HSE06 on r²SCAN geometries run on amorphous indium gallium oxide with an atomic In:Ga ratio of 1:5, Ga atom (bonded to 4 O; 3.67 Å from the defect) at an O vacancy (charge +2; the missing O was bonded to 3 Ga; nearest metals Ga at 1.9 Å, Ga at 1.9 Å, Ga at 2.0 Å, Ga at 3.5 Å and Ga at 3.6 Å) (remark: such values missed their lab check; a learned potential made the glass) finished: C_Q (e²qQ/h) of ⁷¹Ga = 13.2 MHz